First-principles data

## the aqueous cleavage of the Ga-P bond of Ga(OH)2(H2O)-PH2 (a cluster model of GaP) by acid hydrolysis with H3O⁺, 3 further explicit waters, etchant at 1 mol/L, hydrolysis
LC-ωPBE-D3(BJ)/SMD//B3LYP-D4 results
remark: this method missed its lab check; includes the metal's uptake of water; the metal may hold too few waters
ΔG(separated reactants → reactant complex) at 25 °C: -10.0 kJ mol⁻¹
free energy of activation for step 1 (hydrogen transfer) relative to the separate reactants at 25 °C: 41.1 kJ mol⁻¹
relative Gibbs free energy of the intermediate at 25 °C (bond not yet cleaved, nothing new on the metal centre apart from water, separated reactants = 0): -5.1 kJ mol⁻¹
Gibbs free energy of the product complex relative to the separated reactants at 25 °C: -12.2 kJ mol⁻¹

## Cu (111), bare, reaction MoO2Br2 → MoO2Br* + Br*, cell footprint 0.88 nm², gas pressure set to 10 Pa
transition-state theory on rev-vdW-DF2//r2SCAN+rVV10 results
remark: this method missed its lab check on sticking probabilities; a structure isn't fully relaxed; an unconfirmed saddle; with estimated vibrations
log k (base 10, k in s⁻¹) for the surface reaction from the adsorbed state at 250 °C: 12.6
base-10 logarithm of the reverse rate coefficient in s⁻¹ at 250 °C: 8.4
log10(r_fwd / s⁻¹) per site at 250 °C, reverse reaction neglected: 4.1

## the (20-21) twin boundary in WC-type WC
r2SCAN meta-GGA results
remark: not checked against measurements
grain boundary energy: 2.757 J/m²
excess volume per unit area: -0.01 Å

## a single Ir adatom at a B step (with a triangular microfacet), with Si in every second site of its edge, of Ir(111)
r2SCAN+rVV10 results
remark: this method missed its lab check on metal adatoms; the adatom is metastable, as it's lower once it enters or rearranges the surface; the program warned about an electronic state; the added element's arrangement is assumed
adsorption energy of the adatom attached to the step from the lower terrace, free-atom reference (negative = bound): -6.905 eV

## Si(100)-(2×1), with one H on each dimer atom, reaction Si-H* + ZrCl4 → Si-Cl* + ZrHCl3 (ligand's swap with surface hydrogen), 1.18 nm² cell
r2SCAN+rVV10 results
TS bond length of the new Si-Cl bond: 2.25 Å
TS bond length of the new Zr-H bond: 1.91 Å
TS bond length of the scissile Si-H bond: 1.93 Å
TS bond length of the scissile Zr-Cl bond: 2.63 Å

## hafnium oxide (HfO2) in Pca21, Si–H complex (Si_Hf–H_i), charge +1, C1 symmetry, local vibrational mode: the highest of 2, mainly a stretch of O-H
HSE06 at r2SCAN's lattice results
remark: rough, as the stretch pulls hard on its neighbours
harmonic vibrational frequency: 3557 cm⁻¹

## low-density non-crystalline InGaZnO4 (mass density 4.75 g/cm³), In atom (neighbours O at 2.09, 2.09, 2.10 and 2.24 Å; nearest metal Ga at 3.09 Å; 1.73 Å from the defect) at an O vacancy (charge +1; the missing O was bonded to 1 In and 2 Ga; nearest metals In at 1.7 Å, Ga at 1.8 Å, Ga at 2.3 Å, Ga at 3.2 Å and Ga at 3.6 Å)
r2SCAN meta-GGA results
remark: not checked against measurements; a learned potential made the glass; this method's Ga and In couplings were 30 to 70% too small in two measured radicals; the isotropic part lacks core polarization; this form is never the stable one in HSE06
¹¹⁵In isotropic hyperfine coupling constant: 1666 MHz
A_min(¹¹⁵In) (hyperfine principal value of smallest magnitude): 1616 MHz
¹¹⁵In hyperfine interaction along the principal axis of second-strongest coupling: 1620 MHz
principal value of A(¹¹⁵In) with the largest magnitude: 1761 MHz

## gaseous MoH2Cl2, name: dichlorodihydridomolybdenum
binary-encounter-Bethe (BEB) theory on Hartree-Fock orbitals with an ωB97M-V threshold results
remark: not checked against measurements; Hartree-Fock's electronic state may differ from DFT's
total electron-impact ionization cross section at 70 eV: 11.1 Å²
total electron-impact ionization cross section at 100 eV: 10.8 Å²
total electron-impact ionization cross section at 200 eV: 8.49 Å²
total electron-impact ionization cross section at 500 eV: 4.95 Å²
total electron-impact ionization cross section at 1000 eV: 2.99 Å²

## reaction RhH* + H* → Rh* + H2* on Si-terminated MnP-type RhSi(011) (axes b < a < c)
r2SCAN+rVV10//rev-vdW-DF2 results
remark: the same calculation in rev-vdW-DF2 missed its lab check; the saddle is only one stage's, and another may be higher; DFT didn't follow the whole path
ETS − EIS, with the reactants adsorbed separately as the initial state: 1.14 eV

## AlBrI2 on the γ-TiAl(110) surface terminated by Al
optB88-vdW//rev-vdW-DF2 results
remark: the same calculation in rev-vdW-DF2 missed its lab check; some starts fell apart, so it may be short-lived
adsorption energy, with more negative values meaning stronger binding: -2.23 eV
formation energy referenced to solid Al and gas-phase HBr, HI and H2: -5.28 eV

## Mg in place of Zn at the 180° domain wall on (21-30) in wurtzite ZnO, an IDB* with a kink every 2½ cells, whose step moves those kinks, charge 0, one defect per 89 Å² of wall
LDA on r2SCAN+rVV10 geometries results
remark: not checked against measurements
domain-wall binding energy of the defect (positive = bound): 0.013 eV
magnitude of the energy change of the defect from one domain to the other: 0.001 eV

## O at the coincidence interface between Cu(111) and bcc Ta(110), 1 solute per 0.78 nm², 14:10 surface unit cell match, twist angle 10.2°, Ta strain 3.1% and -2.7%
r2SCAN meta-GGA results
remark: not checked against measurements; an idealized interface, with no sites tried inside the Ta
solute binding energy at the most stable site relative to an interstitial site in bulk Cu, negative if bound: -4.23 eV